compound	symmetry	system	theory	result
ZrTiN2	P2/m	+2.4% uniaxial strain along [001], other dimensions held	MACE-MPA-0 (machine-learned potential)	E_strain 7.552 meV atom⁻¹; uniaxial stress σ (positive in tension) 9.059 GPa
BaSe₃	P4̄2₁m, No. 113	+2.25% biaxial strain in the (001) plane, other dimensions held	vdW-DF-cx	E_strain 8.298 meV atom⁻¹; average in-plane normal stress (+ tensile, − compressive) 2.077 GPa
ordered Sc₀.₅Ga₀.₅N	P4/mmm, No. 123	+4.5% biaxial strain in the (001) plane	r2SCAN	E_strain 42.48 meV atom⁻¹; average in-plane normal stress (+ tensile, − compressive) 13.09 GPa
Zn₂PCl	P3m1, No. 156	-1.2% biaxial strain in the (0001) plane	MACE-MPA-0+D3(BJ) (machine-learned potential)	E_strain 2.973 meV atom⁻¹; average in-plane normal stress (+ tensile, − compressive) -1.812 GPa
ordered In₀.₅GaAl₀.₅O₃	R3, No. 146	-0.75% biaxial strain in the (0001) plane	MACE-MPA-0 (machine-learned potential)	E_strain 1.445 meV atom⁻¹; average in-plane normal stress (+ tensile, − compressive) -3.073 GPa
ordered In₀.₅Ga₀.₂₅Al₀.₂₅Sb	P3m1, No. 156	-3.6% biaxial strain in the (11-20) plane	SevenNet-0 (machine-learned potential)	E_strain 15.19 meV atom⁻¹; average in-plane normal stress (+ tensile, − compressive) -1.999 GPa
zincblende GaAs	F4̄3m, No. 216	-1.5% biaxial strain in the (001) plane	bond-order (force field)	E_strain 4.004 meV atom⁻¹; average in-plane normal stress (+ tensile, − compressive) -1.903 GPa
In₄Ga₂As₃Sb₃	C2, No. 5	+1.2% uniaxial strain along [001]	PBEsol	E_strain 0.614 meV atom⁻¹; uniaxial stress σ (positive in tension) 0.585 GPa
KSrFe4As4	C2/m	+1% uniaxial strain along [001]	SevenNet-0 (machine-learned potential)	E_strain 0.463 meV atom⁻¹; uniaxial stress σ (positive in tension) 0.795 GPa
Co₂Pd	P3̄m1, No. 164	-3% biaxial strain in the (0001) plane	MEAM (force field)	E_strain 27.91 meV atom⁻¹; average in-plane normal stress (+ tensile, − compressive) -12.92 GPa
ordered AlSe₀.₅S₀.₅	Pmn2₁, No. 31	+1.6% uniaxial strain along [100]	PBE	E_strain 1.520 meV atom⁻¹; uniaxial stress σ (positive in tension) 1.216 GPa
thortveitite (Sc₂Si₂O₇)	C2/m, No. 12	+3% biaxial strain in the (001) plane, other dimensions held	PET-MAD-S 1.6 (machine-learned potential)	E_strain 22.45 meV atom⁻¹; average in-plane normal stress (+ tensile, − compressive) 9.813 GPa
Mo₂Re₂ZnAl	Cm, No. 8	+1.2% biaxial strain in the (100) plane	PET-OMAD-S (machine-learned potential)	E_strain 3.124 meV atom⁻¹; average in-plane normal stress (+ tensile, − compressive) 2.888 GPa
4H-C	-	+1.6% uniaxial strain along [0001]	Tersoff (force field)	E_strain 5.714 meV atom⁻¹; uniaxial stress σ (positive in tension) 19.87 GPa
ScBi2AlO6	R3	+2% biaxial strain in the (0001) plane	SCAN	E_strain 9.973 meV atom⁻¹; average in-plane normal stress (+ tensile, − compressive) 6.585 GPa
Cs2Zn3ZrF12	R-3m	+3.6% biaxial strain in the (0001) plane, other dimensions held	SevenNet-l3i5 (machine-learned potential)	E_strain 14.78 meV atom⁻¹; average in-plane normal stress (+ tensile, − compressive) 3.442 GPa